{"compound": "hydroxyl-covered monoclinic HfO2(001) with a bridging OH density of 7.6 × 10¹⁴ cm⁻²", "system": "C atom (in C9H24HfN3; bonded to 2 H, N and C; one of 3 alike) of the adsorbed product of the step O-H* + Hf(NEtMe)4 → O-Hf(NEtMe)3* + HNEtMe, adsorption density 0.95 nm⁻²", "method": "r2SCAN ΔSCF on r2SCAN+rVV10 geometries", "remark": "not checked against measurements; the product may have lower forms", "core-level C 1s binding-energy shift (relative to C bonded to 2 H, N and C in gaseous Hf(NEtMe)4) [eV]": -0.47, "initial-state part of the C 1s shift (relative to C bonded to 2 H, N and C in gaseous Hf(NEtMe)4) [eV]": 0.44, "final-state (screening) part of the C 1s shift (relative to C bonded to 2 H, N and C in gaseous Hf(NEtMe)4) [eV]": -0.91}
{"compound": "diamond cubic silicon", "system": "Zr interstitial, charge 0, spin 1, about C3v symmetry, nucleus: Zr with 10 Si at 2.48 to 2.83 Å, part of the defect and with the most spin", "method": "PBEsol on HSE06 geometries", "remark": "the ground state is unsure; not fully relaxed", "net spin on the atom (in its Voronoi cell) [electrons]": 0.356}
{"compound": "Mo5Si3", "space_group": "I4/mcm", "system": "Mo on Si's site paired with one Si vacancy", "method": "PBEsol", "remark": "the same calculation in r2SCAN missed its lab check on diffusion in compounds; a lower path may exist", "migration barrier (in the basal plane) [eV]": 4.10, "activation energy of diffusion, formation plus migration (in the basal plane, stoichiometric crystal at 300 °C) [eV]": 7.05, "migration barrier counted from the lowest metastable state on its path (in the basal plane) [eV]": 3.44}
{"compound": "aqueous conversion of [Ta(SO3)(OH)3(H2O)] (distorted octahedral, singlet, ligand bound by 2 O) to [Ta(SO3)(OH)3(H2O)2] (octahedral, singlet, ligand bound by 1 O)", "system": "balanced by liquid water; ligand, in any protonation state: sulfite", "method": "r2SCAN-D4/SMD//B3LYP-D4 with no outer waters", "remark": "not checked against measurements", "standard Gibbs energy change at 25 °C [kJ/mol]": 13.3}
{"compound": "AlH2(CH2CHCH2)* → AlH(CH2CHCH2)* + H* on Al/Ir-terminated IrAl(110)", "method": "harmonic transition-state theory on RPBE//rev-vdW-DF2", "remark": "a bond is so stretched that an adsorbate may be little more than its pieces", "log10 of the forward rate constant in s⁻¹ (200 °C)": 10.2, "log10 of the forward rate constant in s⁻¹ (300 °C)": 10.5, "log10 of the forward rate constant in s⁻¹ (400 °C)": 10.8}
{"compound": "CF4 adsorbed on bare monoclinic ZrO2(-111)", "system": "coverage 0.75 per nm², intact", "method": "r2SCAN+rVV10", "net Bader charge on the adsorbate [e]": -0.02, "vacuum level shift on adsorption [eV]": -0.25}
{"compound": "dissociative attachment process e + ZnClI → Cl⁻ + ZnI in the gas phase", "method": "CCSD(T)//ωB97X-D3(BJ)", "remark": "not checked against measurements", "thermochemical threshold energy at 0 K [eV]": 0.87}
{"compound": "a-Si3N4 surface bearing 4.3 NH2 groups and 4.3 NH groups per nm²", "system": "reaction [C5H7O2]* + Mo(cht)(CO)3 → [C5H7O2]Mo(cht)(CO)2* + CO (Mo(cht)(CO)3 = tricarbonyl(cycloheptatriene)molybdenum) at a full inhibitor layer of acetylacetone (enol) (bound by Hacac + NH2* → C5H7O2* + NH3; 3.4 per nm²), less one molecule per cell,, A = 1.16 nm², P = 10 Pa", "method": "transition-state theory on HSE06-D3(BJ)//r2SCAN+rVV10", "remark": "not checked against measurements; an unconfirmed saddle; its edge-sharing tetrahedra may be unusually reactive; one patch of a glass that a learned potential made; the slab has a lower form; with estimated vibrations", "Arrhenius activation energy of the reaction from the adsorbed state (250 °C) [eV]": 1.56, "log10 of the rate constant of the reaction from the adsorbed state in s⁻¹ (250 °C)": -1.7, "log10 of the reverse rate constant in s⁻¹ (250 °C)": 7.6, "log10 of the reaction probability per collision (250 °C)": -14.0}